Simulation summary

- Ir (iridium) (Fm-3m), Ti_Ir at the 1/2⟨110⟩ edge dislocation, b = 1/2⟨110⟩, line direction ⟨112⟩, slip plane (111), defect spacing of 9.4 Å along the line: RPBE on PBEsol geometries (remark: the same calculation in r2SCAN missed its lab check in other metals) defect–dislocation binding energy, positive for attraction 0.47 eV
- Si (silicon) (Fd-3m), potassium interstitial at the 90° Shockley partial, Burgers vector 1/6⟨112⟩, line along ⟨110⟩, glide plane (111), core structure: glide set, with the double-period reconstruction, one defect per 15.4 Å of line: HSE06 on r2SCAN geometries (remark: the same calculation in r2SCAN missed its lab check) defect–dislocation interaction energy, attraction counted as positive, Fermi energy 0.09 eV above the valence band edge 2.78 eV, defect–dislocation interaction energy, attraction counted as positive, Fermi energy 0.97 eV above the valence band edge 2.59 eV
- Ru (P63/mmc), Cr on Ru's site at the prismatic ⟨a⟩ edge dislocation, Burgers vector 1/3⟨11-20⟩, line along [0001], glide plane (1-100), one defect per 8.5 Å of line: PBEsol (remark: the same calculation in r2SCAN missed its lab check in other metals) defect–dislocation binding energy, positive for attraction 0.51 eV
- W (tungsten) (Im-3m), chlorine interstitial at an edge dislocation with Burgers vector b = 1/2⟨111⟩, b = 1/2⟨111⟩, line direction ⟨112⟩, slip plane (110), defect spacing of 7.7 Å along the line: r2SCAN on PBEsol geometries (remark: this method missed its lab check) defect–dislocation binding energy, positive for attraction 6.46 eV
- GaN (gallium nitride) (P63mc), N vacancy at the a-type threading edge dislocation, Burgers vector 1/3⟨11-20⟩, line along [0001], glide plane (1-100), core structure: 5/7 ring, one defect per 10.4 Å of line: HSE06 on r2SCAN geometries (remark: the same calculation in r2SCAN missed its lab check in Si) defect–dislocation interaction energy, attraction counted as positive, Fermi energy 1.6 eV above the valence band edge 2.58 eV, defect–dislocation interaction energy, attraction counted as positive, Fermi energy 2.8 eV above the valence band edge 4.18 eV
- Mo (molybdenum) (Im-3m), Mo-site Sc impurity at the screw dislocation (b = 1/2⟨111⟩), 1/2⟨111⟩ dislocation, line along ⟨111⟩, one defect every 8.1 Å along the dislocation: RPBE on PBEsol geometries (remark: the same calculation in r2SCAN missed its lab check in other metals) defect–dislocation binding energy, positive for attraction 0.19 eV
- Rh (rhodium metal) (Fm-3m), Mg_Rh at the 60° 1/2⟨110⟩ dislocation, b = 1/2⟨110⟩, line direction ⟨110⟩, slip plane (111), defect spacing of 8.0 Å along the line: RPBE on PBEsol geometries (remark: the same calculation in r2SCAN missed its lab check in other metals) defect–dislocation binding energy, positive for attraction 0.46 eV
- SiC (silicon carbide) (P63mc), substitutional B on the C site at the Si core of the basal 30° Shockley partial dislocation, 4H polytype, Burgers vector 1/3⟨1-100⟩, line along ⟨11-20⟩, glide plane (0001), core structure: glide set, with its core atoms paired along the line, one defect per 12.3 Å of line: r2SCAN (remark: this method missed its lab check in Si) defect–dislocation interaction energy, attraction counted as positive, Fermi energy 0.44 eV above the valence band edge 1.60 eV, defect–dislocation interaction energy, attraction counted as positive, Fermi energy 2.44 eV above the valence band edge 0.53 eV
- AlN (P63mc), Ga on Al's site at the threading mixed (a+c) dislocation, Burgers vector 1/3⟨11-23⟩, line along [0001], glide plane (1-100), lowest core structure found, one defect per 10.0 Å of line: r2SCAN (remark: this method missed its lab check in Si; may not be converged with the cell's size) defect–dislocation interaction energy at defect charge q = 0, with attraction counted as positive 0.30 eV
- Ge (germanium) (Fd-3m), fluorine interstitial at the 90° Shockley partial, Burgers vector 1/6⟨112⟩, line along ⟨110⟩, glide plane (111), core structure: glide set, with the double-period reconstruction, one defect per 16.1 Å of line: r2SCAN (remark: this method missed its lab check in Si) defect–dislocation interaction energy at defect charge q = -1, with attraction counted as positive 0.64 eV
- InP (F-43m), Si on In's site at the P core of the 90° Shockley partial, Burgers vector 1/6⟨112⟩, line along ⟨110⟩, glide plane (111), core structure: glide set, with the double-period reconstruction, one defect per 16.7 Å of line: r2SCAN (remark: this method missed its lab check in Si; includes the potential of a charged line, which depends on the cell) defect–dislocation interaction energy at defect charge q = +1, with attraction counted as positive 0.27 eV
- GaAs (gallium arsenide) (F-43m), Ga-site C at a perfect (undissociated) screw dislocation, Burgers vector 1/2⟨110⟩, line along ⟨110⟩, core structure: glide set, reconstructed with a double period, one defect per 16.0 Å of line: dielectric-dependent r2SCAN hybrid on r2SCAN geometries (remark: the same calculation in r2SCAN missed its lab check in Si) defect–dislocation interaction energy at defect charge q = +1, with attraction counted as positive 1.17 eV
- Cu (copper) (Fm-3m), boron interstitial at an edge dislocation with Burgers vector b = 1/2⟨110⟩, b = 1/2⟨110⟩, line direction ⟨112⟩, slip plane (111), defect spacing of 8.7 Å along the line: RPBE on PBEsol geometries (remark: the same calculation in r2SCAN missed its lab check) defect–dislocation binding energy, positive for attraction 0.46 eV
- Co (P63/mmc), Ru on Co's site at the basal ⟨a⟩ edge dislocation, Burgers vector 1/3⟨11-20⟩, line along ⟨1-100⟩, glide plane (0001), one defect per 8.7 Å of line: r2SCAN on RPBE geometries (remark: this method missed its lab check in other metals; this method wrongly puts fcc cobalt below hcp) defect–dislocation binding energy, positive for attraction 0.17 eV
- Al (Fm-3m), Mo on Al's site at the 1/2⟨110⟩ edge dislocation, Burgers vector 1/2⟨110⟩, line along ⟨112⟩, glide plane (111), one defect per 9.8 Å of line: RPBE on PBEsol geometries (remark: the same calculation in r2SCAN missed its lab check; only the best place tried, as it's hardly bound or is repelled) defect–dislocation binding energy, positive for attraction -0.03 eV